DFT results

trirutile iron tellurate, (110) surface plane, 3 O termination above Fe$_4$Te$_2$O$_6$ by r2SCAN+U => sphere-integrated magnetic moment of the topmost iron atoms 3.80 μB